Relaxed structures from a DFT study of N on O's site near the interface of Al2O3 on Al0.25Ga0.75N(0001)

They can include metastable forms and reference structures, such as a clean host or a free molecule. Learned potentials proposed many of the starting structures, and made any amorphous part.

A periodic cell (Al142Ga112H8N151O157, charge +2, net moment 1 μB), relaxed in HSE06:
570
Lattice="11.037 11.47 0 -11.92 11.47 0 -0.3357 -0.4538 23.5157" pbc="T T T"
N -8.433 12.358 0.018
N 3.046 12.356 0.023
N 2.529 4.003 0.128
N -0.531 4.794 0.121
N -3.642 5.493 0.072
N 0.802 10.089 0.065
N 5.13 14.648 0.052
N -6.345 14.653 0.052
N 2.078 15.472 0.123
N -0.977 16.269 0.13
N -4.084 16.969 0.081
N 0.356 21.564 0.072
N 0.352 1.682 0.212
N 4.709 6.295 0.218
N -4.565 8.593 0.187
N 6.915 8.595 0.202
N -0.089 13.153 0.208
N -3.201 13.871 0.16
N 8.277 13.866 0.165
N 4.262 17.761 0.206
N 1.734 7.082 0.292
N -1.443 7.845 0.333
N -7.541 9.33 0.252
N 3.943 9.33 0.267
N -2.368 10.923 0.327
N 9.11 10.922 0.346
N -5.39 11.633 0.321
N 6.09 11.631 0.338
N 1.284 18.553 0.289
N -1.887 19.317 0.338
Al -6.75 12.929 0.727
Al 4.728 12.928 0.737
Ga -9.741 13.65 0.725
Ga 1.737 13.651 0.727
Ga -4.576 15.191 0.693
Ga 6.901 15.188 0.693
Ga -1.007 3.006 0.756
Ga 1.217 5.255 0.81
Ga -1.913 5.999 0.809
Ga -4.947 6.763 0.779
Ga -8.917 10.625 0.761
Ga 2.561 10.625 0.768
Ga -0.526 11.337 0.806
Ga -1.448 14.475 0.757
Ga -7.601 15.935 0.775
Ga 3.872 15.935 0.768
Ga 0.775 16.726 0.814
Ga -2.357 17.473 0.821
Ga -5.385 18.236 0.795
Al 3.038 19.044 0.848
Ga -0.967 22.81 0.822
Al 3.482 7.575 0.862
Ga 0.35 8.352 0.855
Ga -2.82 9.094 0.897
Ga 8.66 9.095 0.915
Al -5.822 9.834 0.859
Al 5.661 9.834 0.879
Al -3.642 12.187 0.881
Al 7.837 12.188 0.899
Ga -0.093 19.825 0.861
N -0.971 2.965 2.712
N 4.31 4.487 2.739
N -4.965 6.792 2.736
N -5.828 9.882 2.746
N -8.936 10.661 2.723
N 2.549 10.661 2.733
N -6.757 12.857 2.674
N 4.725 12.855 2.687
N -9.774 13.633 2.703
N 1.708 13.633 2.705
N -1.409 14.435 2.712
N -4.527 15.192 2.698
N 6.949 15.189 2.694
N 3.866 15.954 2.731
N 2.947 19.025 2.737
N 1.233 5.298 2.764
N -1.874 6.007 2.765
N 6.516 6.795 2.759
N 3.395 7.558 2.753
N 0.388 8.302 2.799
N -2.762 9.083 2.815
N 8.714 9.084 2.838
N 5.656 9.882 2.771
N -0.533 11.364 2.752
N 10.939 11.363 2.767
N -3.685 12.145 2.76
N 7.793 12.144 2.782
N 0.79 16.766 2.768
N -2.317 17.481 2.781
N -0.061 19.771 2.807
Ga 2.54 3.969 3.341
Ga -7.618 9.359 3.345
Al -5.424 11.642 3.331
Al -8.485 12.392 3.332
Al 2.996 12.395 3.343
Ga -3.189 13.935 3.349
Ga -6.288 14.653 3.315
Ga 5.19 14.658 3.322
Ga 2.101 15.439 3.346
Ga 4.303 17.747 3.349
Ga 0.358 1.693 3.354
Ga -0.537 4.742 3.379
Ga -3.655 5.497 3.354
Ga 4.746 6.277 3.363
Al 1.675 7.039 3.378
Ga -1.417 7.799 3.376
Ga -4.534 8.571 3.4
Ga 6.947 8.571 3.426
Ga 3.864 9.363 3.363
Ga 0.804 10.109 3.399
Ga -2.32 10.881 3.385
Ga 9.156 10.881 3.41
Al 6.054 11.645 3.354
Ga -0.08 13.16 3.351
Ga 8.287 13.942 3.357
Ga -0.977 16.211 3.384
Ga -4.096 16.964 3.367
Al 1.233 18.508 3.378
Ga -1.86 19.272 3.4
Ga 0.363 21.578 3.4
N -5.403 11.629 5.234
N 0.306 1.711 5.315
N -2.7 2.465 5.32
N 2.535 3.963 5.297
N -0.554 4.696 5.342
N -3.671 5.531 5.311
N -6.69 6.301 5.31
N 4.791 6.3 5.334
N 1.665 7.025 5.281
N -1.445 7.824 5.33
N -7.644 9.373 5.299
N 3.847 9.378 5.327
N -10.657 10.112 5.349
N 0.828 10.115 5.349
N -2.305 10.822 5.34
N 6.076 11.628 5.267
N -8.522 12.351 5.252
N 2.962 12.355 5.265
N -0.129 13.179 5.313
N -3.137 13.926 5.313
N -6.28 14.663 5.279
N 5.199 14.67 5.285
N 2.097 15.435 5.302
N -4.116 16.997 5.334
N 1.216 18.494 5.281
N -4.494 8.547 5.353
N 6.984 8.544 5.399
N 9.165 10.82 5.377
N -1 16.166 5.35
N -1.898 19.299 5.366
Ga 2.093 2.176 5.933
Al -0.979 2.949 5.944
Ga -4.068 3.724 5.916
Ga 4.311 4.48 5.874
Ga 1.217 5.242 5.944
Ga -1.879 6.014 5.915
Al -4.953 6.791 5.903
Al 6.525 6.783 5.92
Ga -8.053 7.569 5.911
Ga 3.421 7.573 5.919
Ga 0.341 8.316 5.931
Al -2.747 9.068 5.919
Ga -5.85 9.85 5.906
Ga 5.634 9.854 5.941
Al -8.93 10.615 5.921
Al 2.549 10.622 5.932
Ga -3.638 12.125 5.908
Ga 7.841 12.146 5.93
Ga -6.75 12.873 5.886
Ga 4.73 12.89 5.906
Ga 1.652 13.651 5.943
Al -1.416 14.412 5.939
Ga -4.508 15.173 5.903
Ga 3.874 15.965 5.888
Ga 0.778 16.71 5.948
Ga -2.32 17.479 5.93
Ga -0.096 19.785 5.94
Ga -0.085 -0.091 5.957
Al 8.726 9.072 5.962
Ga -0.533 11.376 5.953
N 4.264 4.459 7.822
N -4.949 6.787 7.792
N 6.527 6.769 7.846
N -2.725 9.075 7.817
N -8.914 10.587 7.826
N 2.577 10.591 7.839
N -6.765 12.88 7.842
N 3.825 15.949 7.833
N -0.049 -0.064 7.916
N 2.058 2.207 7.914
N -0.98 2.896 7.86
N -4.044 3.688 7.872
N 1.253 5.215 7.928
N -1.861 5.996 7.86
N -8.051 7.606 7.868
N 3.435 7.613 7.885
N 0.349 8.301 7.884
N 8.722 9.079 7.909
N 5.611 9.842 7.94
N -5.896 9.853 7.859
N -0.498 11.402 7.914
N -3.638 12.139 7.868
N 7.841 12.171 7.895
N 4.723 12.895 7.864
N 1.62 13.681 7.926
N -1.417 14.356 7.855
N -4.482 15.125 7.863
N 0.802 16.681 7.932
N -2.316 17.461 7.886
N -0.102 19.77 7.896
Ga -6.722 6.283 8.407
Ga 4.726 6.256 8.38
Ga -4.516 8.595 8.424
Ga 6.945 8.553 8.438
Al -3.159 13.869 8.432
Ga -6.298 14.662 8.405
Ga 5.184 14.696 8.437
Al 0.332 1.684 8.529
Al -2.729 2.449 8.462
Al 2.558 3.945 8.46
Ga -0.572 4.71 8.502
Ga -3.638 5.511 8.461
Ga 1.672 7.041 8.504
Ga -1.422 7.776 8.496
Al -7.623 9.358 8.466
Al 3.856 9.367 8.491
Ga -10.664 10.079 8.537
Ga 0.805 10.079 8.527
Ga -2.283 10.856 8.482
Ga 9.206 10.908 8.489
Ga -5.419 11.633 8.49
Ga 6.068 11.664 8.521
Ga -8.529 12.369 8.501
Ga 2.956 12.381 8.513
Al -0.106 13.138 8.534
Al 2.128 15.425 8.477
Ga -1.012 16.165 8.503
Ga -4.081 16.929 8.457
Ga 1.239 18.507 8.503
Ga -1.855 19.236 8.517
N -2.698 2.475 10.35
N 4.675 6.189 10.298
N -6.71 6.263 10.329
N -3.11 13.85 10.317
N -6.317 14.689 10.349
N 2.624 3.945 10.382
N -3.663 5.524 10.412
N -1.41 7.738 10.445
N -4.534 8.671 10.36
N -7.623 9.395 10.369
N 3.869 9.411 10.396
N -2.258 10.84 10.428
N 9.274 10.963 10.426
N 5.161 14.735 10.378
N 2.204 15.437 10.391
N -4.111 16.855 10.417
N 0.314 1.699 10.481
N -0.594 4.698 10.479
N 1.704 7.025 10.487
N -10.618 10.031 10.51
N 0.846 10.027 10.493
N -5.46 11.649 10.463
N 6.032 11.689 10.485
N -8.56 12.344 10.48
N 2.933 12.349 10.488
N -0.129 13.13 10.489
N -1.064 16.156 10.484
N 1.256 18.481 10.479
N -1.857 19.213 10.47
N 7.034 8.775 10.833
Ga -4.076 3.715 10.919
Al 4.331 4.453 10.938
Ga 1.232 5.198 10.893
Ga -4.974 6.846 10.949
Ga -4.492 15.017 10.875
Ga 0.787 16.657 10.89
Al -1.015 2.939 11.042
Ga -7.976 7.577 10.972
Ga 3.494 7.594 10.956
Ga -2.729 9.072 10.992
Al -5.874 9.872 10.97
Ga -6.806 12.942 11.021
Ga 4.675 12.998 11.037
Al -1.452 14.371 11.028
Al 3.936 16.024 10.983
Ga -2.971 20.696 11.024
Ga 2.078 2.211 11.07
Ga 0.333 8.245 11.142
Al 5.517 10.015 11.108
Al -8.909 10.585 11.125
Al 2.525 10.599 11.116
Ga -3.624 12.086 11.054
Ga 7.86 12.18 11.073
Ga 1.644 13.688 11.063
Ga -5.59 17.757 11.134
Ga -1.94 6 11.172
Ga -11.914 11.34 11.173
Ga -0.511 11.264 11.171
Ga -2.411 17.46 11.163
Ga -0.07 19.708 11.155
N 6.974 7.871 11.889
H -3.591 12.133 12.593
H 7.899 12.132 12.61
O -6.941 16.352 12.65
O 1.221 5.011 12.726
O -4.873 7.306 12.717
O 4.043 7.486 12.731
O -6.099 9.859 12.713
O -4.544 14.785 12.726
O 4.288 16.206 12.749
O 0.705 16.469 12.72
O -7.595 7.456 12.775
O -2.417 8.929 12.814
O 5.209 10.019 12.828
O -7.206 13.604 12.818
O 6.893 14.817 12.75
O -2.633 20.573 12.822
O -1.066 2.993 12.866
O -8.817 10.82 12.922
O 2.508 10.777 12.901
O 4.296 13.465 12.869
O -1.507 14.432 12.853
O 1.87 2.455 12.983
O -2.468 6.093 13.007
O 0.245 7.871 13.04
O -0.292 10.715 12.981
O -11.607 10.838 12.981
O 1.436 13.906 12.986
O -3.071 17.643 12.981
O -0.151 19.378 13.068
Al -3.595 19.292 13.484
Al -3.325 7.619 13.553
Al 5.254 14.847 13.636
Al -6.165 14.872 13.599
Al 0.069 15.032 13.646
Al -2.71 2.87 13.75
Al 0.503 3.608 13.678
Al -6.138 8.247 13.69
Al -3.128 14.299 13.741
Al 4.064 6.026 13.79
Al 0.86 6.387 13.792
Al 5.147 8.484 13.829
Al -7.243 10.685 13.803
Al 3.549 17.484 13.802
Al 0.392 17.844 13.8
Al -0.928 9.163 13.95
Al 4.014 10.909 13.945
Al -1.176 20.803 13.945
Al -8.597 13.738 13.983
Al 2.875 13.654 13.992
Al 1.086 11.124 14.157
Al -10.267 11.275 14.204
O -0.349 5.328 14.556
O 2.479 6.249 14.612
O 6.99 8.572 14.57
O -3.227 12.746 14.62
O 8.268 12.771 14.624
O -0.869 16.848 14.553
O 1.967 17.626 14.649
O -4.504 8.537 14.744
Al -2.131 5.705 14.798
O 5.194 6.883 14.805
O -6.386 11.884 14.77
O -7.767 15.205 14.76
Al -2.658 17.2 14.791
O -6.366 6.749 14.912
O -7.199 9.287 14.86
O 5.136 11.915 14.88
O 2.726 12.112 14.937
O 3.705 15.008 14.854
O -1.86 7.6 14.98
O 4.138 9.42 14.961
O -8.833 12.287 15.005
O -2.93 15.436 15.021
O -2.367 19.086 14.959
O 0.455 0.854 15.076
O -2.439 3.959 15.059
O 0.719 9.631 15.111
O -2.01 10.191 15.108
O 9.532 10.237 15.102
O 0.015 12.269 15.062
O -5.262 14.38 15.081
O 6.258 14.405 15.096
O 0.35 21.203 15.115
Al -1.744 11.908 15.256
Al 9.752 11.964 15.273
O 0.894 3.39 15.404
Al -4.878 12.541 15.419
O 0.377 14.837 15.377
O -3.938 5.857 15.528
Al 6.642 12.593 15.459
O -4.439 17.305 15.531
Al -3.476 9.533 15.829
Al 8.041 9.571 15.759
Al -4.965 7.229 16.012
Al 6.553 7.272 15.975
Al -3.966 4.155 16.195
Al -4.438 15.6 16.184
Al -0.102 4.765 16.321
Al -7.411 12.245 16.33
Al -0.595 16.227 16.294
Al 2.369 6.396 16.395
O -4.222 11.001 16.384
O 7.292 11.006 16.386
Al 4.156 12.269 16.419
Al 1.902 17.829 16.417
Al 0.577 1.972 16.563
Al -7.445 9.033 16.551
Al 0.102 13.417 16.556
Al -7.568 15.391 16.557
Al 3.916 15.358 16.597
O -8.972 8.115 16.706
O 2.508 8.131 16.749
Al 4.001 9.088 16.667
O -1.146 1.327 16.787
O -1.711 5.698 16.807
O 0.735 6.215 16.761
Al 0.962 9.112 16.768
O -1.607 12.766 16.764
O -2.206 17.175 16.785
O 0.268 17.637 16.808
Al 0.558 20.611 16.762
Al -1.829 7.477 16.912
O 7.963 8.199 16.885
Al -2.276 18.957 16.89
O -3.491 8.168 16.971
O -5.771 12.796 17.011
O 5.785 12.839 17.079
O -8.087 13.791 17.082
O 3.398 13.75 17.141
O -6.171 7.945 17.217
O 5.312 7.952 17.183
O -5.995 15.901 17.227
O 5.494 15.911 17.24
O 3.268 5.162 17.259
O -0.693 8.798 17.307
O -7.539 10.676 17.268
O 2.813 16.596 17.289
O -1.116 20.271 17.262
O 3.984 10.726 17.359
O -0.654 14.9 17.534
O -0.176 3.448 17.554
O -2.974 3.723 17.675
O -3.435 15.177 17.651
Al 6.775 11.741 17.939
Al -4.759 11.75 17.913
Al -2.314 13.861 17.94
Al -1.85 2.41 17.967
O -10.377 12.825 17.992
O 1.075 12.811 17.986
O 1.552 9.823 18.346
O -9.918 9.821 18.353
Al -2.853 16.724 18.542
Al -2.395 5.26 18.569
O -3.435 12.574 18.626
O 8.082 12.583 18.653
Al -8.654 13.726 18.773
Al 2.82 13.722 18.823
O -2.211 18.604 18.815
O -1.755 7.113 18.857
Al -6.421 7.592 18.944
Al 5.079 7.594 18.924
Al -1.628 20.71 18.946
Al -1.203 9.236 18.982
O -5.586 10.707 19.072
O 5.932 10.719 19.107
Al -10.385 11.408 19.098
Al 1.078 11.401 19.098
Al -6.038 16.024 19.051
Al 5.442 16.028 19.069
O 2.117 3.62 19.195
Al 2.925 5.246 19.247
O -7.75 8.742 19.242
O 3.751 8.757 19.207
O -2.803 10.03 19.221
O 8.692 10.022 19.203
Al -7.404 10.58 19.203
O -0.639 10.947 19.185
O 1.652 15.075 19.212
Al 2.472 16.704 19.249
O -1.064 22.419 19.165
Al 0.292 3.394 19.342
O 4.645 5.935 19.284
O 1.671 6.58 19.329
Al 4.111 10.606 19.261
Al -0.181 14.86 19.328
O 4.195 17.4 19.304
O 1.224 18.045 19.331
O -0.898 2.085 19.486
O -0.832 4.858 19.502
Al 1.943 8.387 19.506
O -8.516 12.016 19.452
O 2.949 12.015 19.491
O -1.377 13.552 19.468
O -7.137 14.671 19.52
O 4.335 14.674 19.536
O -1.29 16.337 19.464
Al 1.489 19.847 19.518
O -3.952 5.126 19.583
Al -2.085 11.879 19.566
Al 9.427 11.886 19.58
O -4.398 16.596 19.567
Al -0.193 6.591 19.707
Al -4.38 9.614 19.729
Al 7.127 9.607 19.743
Al -0.649 18.06 19.678
O -4.998 8.024 19.809
O 6.493 8.024 19.802
O -0.34 19.909 19.935
O 0.114 8.444 19.953
O -10.336 11.134 21.013
O 1.138 11.126 21.02
O 0.556 3.553 21.218
O 3.041 5.057 21.174
O -7.511 10.533 21.179
O 3.981 10.533 21.196
O -5.212 13.487 21.224
O 6.264 13.48 21.232
O 0.088 15.023 21.212
O 2.585 16.524 21.174
O -9.447 8.592 21.336
O 2.056 8.595 21.326
O -2.642 12.007 21.29
O 8.851 12.002 21.299
O -8.516 13.682 21.435
O 2.951 13.685 21.439
Al -6.704 14.332 21.412
Al 4.773 14.331 21.428
O -6.139 16.16 21.42
O 5.338 16.155 21.422
O -1.13 17.764 21.445
O -2.548 3.768 21.483
Al -3.897 5.047 21.521
O -0.673 6.297 21.465
O -4.255 9.681 21.498
O 7.244 9.67 21.509
O -2.994 15.247 21.482
Al -4.34 16.52 21.515
O -3.473 6.846 21.611
O -6.672 7.564 21.596
O 4.816 7.567 21.6
O -1.464 9.2 21.623
Al 0.473 9.52 21.627
Al -8.741 11.855 21.551
Al 2.728 11.856 21.555
O -3.914 18.317 21.611
O -1.896 20.674 21.637
Al 0.026 21 21.634
Al -0.891 4.47 21.719
Al -1.341 15.946 21.734
Al 2.244 3.568 21.761
Al -4.867 7.996 21.756
Al 6.617 7.994 21.769
Al -3.599 13.517 21.78
Al 7.88 13.512 21.785
Al 1.782 15.038 21.753
Al 4.462 5.821 21.866
Al -7.825 8.927 21.9
Al 3.664 8.927 21.92
Al 4.013 17.289 21.853
Al -1.864 7.465 22.023
Al -2.741 10.4 22.022
Al 8.749 10.401 22.042
Al -2.304 18.937 22.026
H 0.008 1.201 22.709
H -0.431 12.677 22.704
H 1.371 6.651 22.789
H -5.696 11.157 22.813
H 5.787 11.156 22.83
H 0.916 18.122 22.786
